Q: What does DFT (r2SCAN) give for monoclinic Gd1 K1 S1 Se1 (P2/m)?
A: The energy of formation is -2.08 eV/atom.

Task: estimate the r²SCAN+D3(BJ) result for monoclinic C3H5AuClN (P21/m) (at 4 GPa).
Answer: hole mass (harmonic mean over directions) 1.953 m_e

Q: What does r²SCAN+rVV10 give for orthorhombic Co2 Cu1 Nb1 Ti1 (Pmc21)?
A: The density of states within about 0.4 eV of the Fermi level is 0.775 states/eV per atom.

Task: estimate the DFT (r2SCAN) result for Pd6Se (R-3m).
Answer: density 11.06 g/cm³, mean distance to the nearest neighbour 2.631 Å, lattice constant a 4.433 Å, lattice constant c 18.98 Å and mean distance from the Se site to its 8 nearest neighbours 2.680 Å

Task: estimate the rMS-RPBEl result for tetragonal Al1 Mn3 Ta2 (P4/mmm) (-2.4% (110) biaxial strain).
Answer: density of states within about 0.2 eV of the Fermi level 0.622 states/eV per atom, spin polarisation near the Fermi level -71.44 %, largest spin moment on one atom 0.979 μB, energy relative to the unstrained cell 22.42 meV/atom and mean in-plane stress, positive in tension -11.27 GPa

Q: What does DFT (r2SCAN) give for tetragonal Br1 Cl3 Cs2 Sn1 (I4mm)?
A: The hole mass (harmonic mean over directions) is 0.226 m_e.

Task: estimate the CHGNet 0.3.0 (machine-learned potential) result for tetragonal Au6 La1 Si2 (P4/mmm) (+1.6% (001) biaxial strain).
Answer: energy relative to the unstrained cell 1.054 meV/atom and mean in-plane stress, positive in tension 0.565 GPa

Q: What does DFT (r2SCAN) give for tetragonal Ag1 Ba1 H1 O1 (P4/nmm)?
A: The energy of formation is -1.24 eV/atom.

Q: What does hybrid DFT (HSE06) give for Mg2Si2SbPAs2 (C2)?
A: The computed smallest direct gap is 1.566 eV.

Task: estimate the MACE-MPA-0 (machine-learned potential) result for Zr3Mn2Pd (P4/mmm).
Answer: lowest optical phonon at the zone centre (negative if imaginary) 60.06 cm⁻¹

Task: estimate the DFT (LDA) result for tetragonal S1 Sb1 Sc1 (P4/nmm) (remark: doubtful: it includes the strain energy of another functional's geometry).
Answer: energy of formation -1.20 eV/atom

Q: What does PET-OMat-S (machine-learned potential) give for orthorhombic Co1 Ni4 Pt1 W6 (Amm2)?
A: The lowest optical phonon at the zone centre (negative if imaginary) is 47.06 cm⁻¹.